Computed values

LaPdSi [P63/mmc] by DFT (r2SCAN) → DOS within ~0.2 eV of E_F 0.806 states/eV per atom
(1 1 1)-oriented Cu3Au-type TiIr3 surface, 8.9 Å thick layer by DFT (LDA) → DOS within ~0.2 eV of E_F 1.183 states/eV per atom
Sc4SiPS2, (100)-cut slab, ~10 Å thick by WC (remark: doubtful) → DOS within ~0.2 eV of E_F 0.287 states/eV per atom
LaYAg2 [Fm-3m], (110) surface, 10.4 Å film by DFT (r2SCAN) → DOS within ~0.2 eV of E_F 0.952 states/eV per atom